Simulation summary

Nd$_4$C$_6$H$_3$ (No. 220) was studied in r2SCAN+rVV10 (remark: 4f moments left out), where its net magnetic moment equals 0.0 μB per atom. potassium manganese chromium oxide (K$_2$MnCrO$_4$) (No. 82) was studied in DFT (PBE), where its net magnetic moment equals 0.4 μB per atom. rubidium magnesium selenide (Rb$_2$MgSe$_2$) (No. 72) was studied in r2SCAN+rVV10, where its net magnetic moment equals 0.0 μB per atom. intermetallic Mg$_2$Co (No. 140) was studied in DFT (PBE), where its net magnetic moment equals 0.3 μB per atom. Within r2SCAN+U, vanadium oxide (V$_7$O$_{15}$) (No. 12) (remark: the magnetic order is undecided) is found to have a net magnetic moment of 0.2 μB per atom. Within r2SCAN+rVV10, rubidium iron arsenide (RbFeAs) (No. 129) is found to have a net magnetic moment of 0.0 μB per atom. Within r2SCAN+rVV10, triclinic NbVO<sub>4</sub>H (P1, no. 1) is found to have a net magnetic moment of 0.0 μB per atom. scandium osmium aluminum silicide (Sc$_3$OsAl$_3$Si$_2$) (No. 189) was studied in r2SCAN meta-GGA, where its net magnetic moment equals 0.0 μB per atom. BaGd2P2 (I4/mmm) was studied in r2SCAN meta-GGA, where its net magnetic moment equals 0.0 μB per atom. Within DFT (PBE), AsCaHMg (No. 156) is found to have a net magnetic moment of 0.0 μB per atom. Hf7O8N4 (P-1) was studied in DFT (PBE), where its net magnetic moment equals 0.0 μB per atom. iron chromium oxide (Fe$_3$CrO$_6$) (No. 9) was studied in r2SCAN+U, where its net magnetic moment equals 0.0 μB per atom. Within r2SCAN meta-GGA, F$_6$SbTl (No. 166) is found to have a net magnetic moment of 0.0 μB per atom. Within r2SCAN+U, Ba2FeO4 (Cmce) is found to have a net magnetic moment of 0.6 μB per atom. intermetallic CaY$_2$Co$_2$Ni$_7$ (No. 166) was studied in r2SCAN meta-GGA, where its net magnetic moment equals 0.4 μB per atom. Within r2SCAN meta-GGA, intermetallic GdPt$_2$Cd$_5$ (No. 38) (remark: the magnetic order is undecided) is found to have a net magnetic moment of 0.0 μB per atom.